Calculated properties

With r²SCAN+rVV10, we obtain for a freestanding HfO2 membrane with (001) faces and 6 cation layers, derived from the monoclinic P21/c polymorph (2×1 cell, bare faces, 1 calcium in place of hafnium and 1 oxygen vacancy per 53 Å² cell, dopants in the first cation layer from the surface) (remark: not checked against measurements) an incorporation energy per Ca dopant from rocksalt CaO, with monoclinic HfO2 as by-product of -0.951 eV per Ca and a doping-induced change in the vacuum level difference (dopant-side surface minus opposite surface) of -0.91 eV.
Calculations on B diffusion along the symmetrical [1-10] tilt boundary (Σ = 3, (112) boundary plane) in face-centred cubic Ir with r²SCAN (remark: this method missed its lab check) yield a diffusion barrier of interstitial B along [1-10] of 1.07 eV and a diffusion barrier of interstitial B along [11-1] of 3.59 eV.
Calculations on N substituting for one Sc atom at a depth of 4.8 Å in Sc-terminated ScSi(010) (b > a > c, N off-site after relaxation) with BEEF-vdW on rescaled rev-vdW-DF2 geometries (remark: the same calculation in rev-vdW-DF2 missed its lab check on pure metals; run without spin, though it may be magnetic; metastable, as the impurity lies lower away from the site) yield a formation energy of substitutional N at the Sc site relative to NH3(g) − 3/2 H2(g) and Sc(s) of 3.76 eV.
Calculations on an In atom (bonded to 5 O; to 6 O without the defect; 2.49 Å from the defect) at an O vacancy (charge +2; the missing O was bonded to 2 In, 1 Ga and 1 Zn; nearest metals Zn at 2.2 Å, Ga at 2.3 Å, In at 2.5 Å, In at 2.5 Å and Ga at 3.2 Å) in non-crystalline In–Ga–Zn oxide with [In]:[Ga]:[Zn] = 4:1:1 with HSE06 on r²SCAN geometries (remark: such values missed their lab check, which had only other elements; a learned potential made the glass; includes a lasting rearrangement of the glass; the sign means little, as η is near 1) yield a ¹¹⁵In NQCC (C_Q) of 124 MHz.
Calculations on an O atom (neighbours Ga at 1.79 Å (which has 4 O), Ga at 1.82 Å (5 O)) in amorphous Ga2O3 (defect-free, quenched sample 6) with r²SCAN (remark: not checked against measurements; a learned potential made the glass) yield an initial-state oxygen 1s core-electron binding energy minus its mean value in the film without defects of -0.75 eV.
With r²SCAN, we obtain for an O atom (bonded to 3 Ga; 3.74 Å from the defect) at an O vacancy (charge 0; the missing O was bonded to 3 In and 1 Ga; nearest metals Ga at 1.6 Å, In at 1.8 Å, In at 2.6 Å, In at 2.7 Å and Ga at 3.2 Å) in amorphous In-Ga-Zn oxide (In:Ga:Zn = 1:4:1) (remark: not checked against measurements; a learned potential made the glass; with the core hole its sign may differ) an initial-state oxygen 1s core-electron binding energy minus its mean value in the film without defects of 0.30 eV and an initial-state O 1s core-level binding energy shift relative to the same atom in the defect-free structure of 0.20 eV.
With LAK on r²SCAN geometries, we obtain for an O atom (bonded to 2 Ga and 1 Zn; 2.38 Å from the defect) at interstitial H (charge -1; as H on metal; nearest metals Ga at 1.6 Å, Zn at 2.1 Å, Ga at 2.3 Å, Ga at 2.9 Å and Ga at 3.1 Å) in non-crystalline Ga-Zn oxide of metal composition Ga:Zn = 2:1 (remark: such values missed their lab check; a learned potential made the glass; usually not the lowest form at this charge; includes a lasting rearrangement of the glass) a ¹⁷O NMR quadrupolar coupling parameter C_Q of 3.14 MHz.
Calculations on an O atom (bonded to 1 Ga and 3 Zn; 2.94 Å from the defect) at interstitial H (charge -1; as a hydroxyl; nearest metals Ga at 2.5 Å, Ga at 2.6 Å, Zn at 2.6 Å, Zn at 2.9 Å and Zn at 3.4 Å) in non-crystalline Ga-Zn oxide of metal composition Ga:Zn = 1:1 with r²SCAN (remark: such values missed their lab check; a learned potential made the glass; metals trap two of the electrons; includes a lasting rearrangement of the glass) yield a ¹⁷O NMR quadrupolar coupling parameter C_Q of 3.01 MHz and an EFG asymmetry parameter η of 0.78.
With RPBE//rev-vdW-DF2, we obtain for the reaction MoCp2* + H* → Mo(Cp)* + CpH* on Si-terminated hexagonal MoSi2(10-11) (remark: this method puts whole depositions too far uphill; the surface itself rearranges) a surface reaction energy ΔE, each adsorbate in its own cell of -0.94 eV.
With DD-PBE0 on HSE06 geometries, we obtain for a vacancy on the oxygen sublattice paired with tungsten replacing hafnium in ordered Hf0.5Zr0.5O2 in Pc, monoclinic (polar orthorhombic phase, Hf and Zr in alternate (001) planes, charge -1, spin 1/2, on the O site with 1 Hf and 2 Zr at a mean 2.11 Å, about C1 symmetry, nucleus: O with 2 Zr at 2.10 to 2.17 Å, 1 Hf at 2.18 Å and 1 W at 2.28 Å, 2.28 Å from the atom with the most spin) (remark: this charge is never the stable one; the ground state is unsure) an isotropic ¹⁷O hyperfine constant A_iso of -2.80 MHz, an anisotropic part b of the ¹⁷O hyperfine interaction (A∥ = a_iso + 2b) of -3.18 MHz, a ¹⁷O quadrupolar coupling constant C_Q of -2.23 MHz and a spin-up minus spin-down electron count in the atom's Voronoi cell of 0.026 electrons.
With rev-vdW-DF2, we obtain for the Co(CO)3(NO)/CoAl(110) adsorption system (Al/Co-terminated, 3.3 C2H5/nm² preadsorbed) (periodic surface cell of 0.91 square nanometres) a minimum Co(ads)-Co(surf) bond distance of 2.46 Å, a d_min(Co–Al), adsorbate Co to surface Al of 2.74 Å, a d_min(C–Co), adsorbate C to surface Co of 1.81 Å, a d_min(N–Co), adsorbate N to surface Co of 1.85 Å, a d_min(N–Al), adsorbate N to surface Al of 1.85 Å and a d_min(O–Al), adsorbate O to surface Al of 1.83 Å.
Calculations on tellurium replacing oxygen in sapphire (Al2O3) (overall spin moment 1 μB when the defect charge is +5, 0 μB when it is +4, metastable arrangement when it is +4) with HISS (remark: it has rearranged away from the named sites; an unsure charge correction; such values missed their lab check) yield an E_em^vert (e⁻ capture, initial q = +5) of 5.61 eV, a vertical photoionization energy for electron emission from charge state +4 of 8.38 eV, a vertical emission energy for radiative hole capture at charge state +4 of 1.07 eV and a vertical optical ionization energy, hole to the valence band, initial charge state +5 of 3.83 eV.
Calculations on a vacancy on the oxygen sublattice paired with niobium replacing hafnium in m-HfO2 (charge -2, spin 1/2, on the O site with 4 Hf at a mean 2.20 Å, about C1 symmetry, nucleus: Nb with 6 O at 2.08 to 2.36 Å, part of the defect and with the most spin) with DD-PBE0 on HSE06 geometries (remark: not checked against measurements) yield a ⁹³Nb quadrupolar coupling constant (C_Q) of -31.7 MHz.
Calculations on the band of the Mo-Cl stretch of Cl bonded to Mo (mixed with the La-O stretch of O bonded to La and Mo; one mode per cell) at the reacting site after the step MoO2Cl2 → MoO2Cl* + Cl* on uncovered hexagonal La2O3(0001) (slab model with a cell area of 1.2 nm²) with r²SCAN+rVV10 (remark: such values missed their lab check in r2SCAN+rVV10; the product may have lower forms) yield a harmonic normal-mode frequency of 389 cm^-1.
With RPBE ΔSCF on r²SCAN+rVV10 geometries, we obtain for a C atom (in C3H9Si; bonded to 3 H and Si; one of 3 alike) of reacted SiMe3Cl (split into C3H9Si (on O) and Cl (on Pt)) on (111) surface of platinum with 25% of its fcc hollows occupied by oxygen in a 2×2 superstructure (0.94 nm⁻² coverage) (remark: not checked against measurements; other products may be lower) a C 1s core-level shift relative to C bonded to 3 H and Si in gas-phase SiMe3Cl (adsorbate-free surface's work function added) of -1.20 eV.
Calculations on TiCl4* → TiCl3* + Cl* on the Al-terminated Al3Ti(110) surface with 5.7 C2H5/nm² preadsorbed (periodic surface cell of 1.4 square nanometres) with RPBE//rev-vdW-DF2 (remark: the program warned about an electronic state; the layer rearranges into a higher form than its reference, and a lower one may exist; only an estimate, as no saddle converged; it binds differently on the clean surface) yield an E_TS(covered) − E_TS(clean), both relative to the gas phase of 2.92 eV.